Calculated properties

Calculations on RuO2 (space group P42/mnm) (+4.5% shear strain between [110] and [001]) with r²SCAN yield a mean distance to the nearest neighbour of 1.937 Å, a shortest distance from O to its first shell of neighbours of 1.936 Å and a longest distance from O to its first shell of neighbours of 2.004 Å. With r²SCAN, we obtain for Na2CaSe2 (space group P-3m1) (on the lattice of CaAg2Se2) a mean distance to the nearest neighbour of 2.775 Å and a mean distance from the Na site to its 7 nearest neighbours of 2.898 Å. Calculations on Au5HfY4 (space group P4/mmm) (on the lattice of Y4HfRh5) with r²SCAN yield a mean distance to the nearest neighbour of 2.909 Å and a mean distance from the Au site to its first shell of neighbours of 3.101 Å. With r²SCAN, we obtain for a 2D slab of Hg6TeS3Se2 (+1.6% biaxial strain in its plane) a mean distance to the nearest neighbour of 2.556 Å, a height between the outermost atoms of 7.234 Å, a shortest distance from Te to its first shell of neighbours of 2.741 Å and a longest distance from Te to its first shell of neighbours of 2.772 Å. With r²SCAN, we obtain for InGa3AsBi3 (space group Amm2) (on the lattice of InGa3AsSb3) a mean distance to the nearest neighbour of 2.568 Å and a mean distance from the Bi site to its 4 nearest neighbours of 2.694 Å. Calculations on Pd8Fe (space group I4/mmm) (on the lattice of FeAu8) with GGA-PBEsol yield a mean distance to the nearest neighbour of 2.811 Å and a mean distance from the Pd site to its 12 nearest neighbours of 2.867 Å. With r²SCAN, we obtain for W4ZrHf (space group F-43m) (on the lattice of HfZrCo4) a mean distance to the nearest neighbour of 2.549 Å and a mean distance from the W site to its 6 nearest neighbours of 2.411 Å. Calculations on Pt2V (space group I4_1/amd) (on the lattice of MnPt2) with GGA-PBEsol yield a mean distance to the nearest neighbour of 2.675 Å and a mean distance from the V site to its 12 nearest neighbours of 2.716 Å. With GGA-PBEsol, we obtain for NiCo3Ir (space group Imm2) (+2% biaxial strain in the (010) plane, other dimensions held) a mean distance to the nearest neighbour of 2.465 Å, a shortest distance from Ni to its first shell of neighbours of 2.420 Å and a longest distance from Ni to its first shell of neighbours of 2.604 Å. With r²SCAN, we obtain for Al3AgCoPdHf3 (space group P-6) (on the lattice of Hf3PdCoCuAl3) a mean distance to the nearest neighbour of 2.582 Å and a mean distance from the Ag site to its 6 nearest neighbours of 2.550 Å. With r²SCAN, we obtain for PtSrGe3 (space group I4mm) (-4.5% biaxial strain in the (001) plane, other dimensions held) a mean distance to the nearest neighbour of 2.587 Å, a shortest distance from Ge to its first shell of neighbours of 2.413 Å and a longest distance from Ge to its first shell of neighbours of 2.609 Å. Calculations on In2Al4PSb5 (space group Cm) (-3.6% biaxial strain in the (001) plane, other dimensions held) with HSE yield a mean distance to the nearest neighbour of 2.539 Å, a shortest distance from P to its first shell of neighbours of 2.334 Å and a longest distance from P to its first shell of neighbours of 2.540 Å. Calculations on In2Ga3As2Bi3 (space group Imm2) (on the lattice of In2Ga3As2Sb3) with r²SCAN yield a mean distance to the nearest neighbour of 2.613 Å and a mean distance from the Bi site to its 4 nearest neighbours of 2.719 Å. Calculations on Al4Ga3P6As (space group R3m) (+3.6% biaxial strain in the (0001) plane, other dimensions held) with HSE yield a mean distance to the nearest neighbour of 2.400 Å, a shortest distance from As to its first shell of neighbours of 2.469 Å and a longest distance from As to its first shell of neighbours of 2.478 Å. With r²SCAN, we obtain for a sheet of AlOCl a mean distance to the nearest neighbour of 2.006 Å, a height between the outermost atoms of 4.988 Å, a lattice constant a of 3.143 Å, a lattice constant b of 3.618 Å and a mean distance from the Al site to its 6 nearest neighbours of 2.046 Å. Calculations on CaTlSbCl6 (space group P312) (on the lattice of CsCaSbCl6) with HSE yield a mean distance to the nearest neighbour of 2.773 Å and a mean distance from the Tl site to its 6 nearest neighbours of 3.484 Å. Calculations on POBr3 (space group Pmn2_1) (on the lattice of POCl3) with HSE06+D3 yield a mean distance to the nearest neighbour of 1.876 Å and a mean distance from the Br site to its first shell of neighbours of 2.154 Å. Calculations on ScCr4C4 (space group I4/m) (+1% uniaxial strain along [110], other dimensions held) with r²SCAN yield a mean distance to the nearest neighbour of 1.964 Å, a shortest distance from C to its first shell of neighbours of 1.892 Å and a longest distance from C to its first shell of neighbours of 1.955 Å. Calculations on PbTeO3 (space group P2_1/c) with r²SCAN (remark: doubtful) yield a mean distance to the nearest neighbour of 1.973 Å. With GGA-PBEsol, we obtain for V3Ni (space group Pm-3n) (on the lattice of V3Ir) a mean distance to the nearest neighbour of 2.439 Å and a mean distance from the Ni site to its 12 nearest neighbours of 2.649 Å. With GGA-PBEsol, we obtain for Co2CrTe4 (space group C2/m) (on the lattice of CrRh2Te4) a mean distance to the nearest neighbour of 2.614 Å and a mean distance from the Co site to its 7 nearest neighbours of 2.641 Å. With GGA-PBEsol, we obtain for Co2Ir3W (space group C2/m) (-2.25% uniaxial strain along [001], other dimensions held) a mean distance to the nearest neighbour of 2.586 Å, a shortest distance from Ir to its first shell of neighbours of 2.567 Å and a longest distance from Ir to its first shell of neighbours of 2.720 Å. Calculations on purple plague (Al2Au) (+3% shear strain between [001] and [110]) with r²SCAN yield a mean distance to the nearest neighbour of 2.589 Å, a shortest distance from Au to its first shell of neighbours of 2.589 Å and a longest distance from Au to its first shell of neighbours of 2.613 Å. With r²SCAN+D3(BJ), we obtain for BiPd4Hf4Sb3 (space group Fmm2) (on the lattice of Hf4Ni4BiSb3) a mean distance to the nearest neighbour of 2.681 Å and a mean distance from the Pd site to its 9 nearest neighbours of 2.774 Å.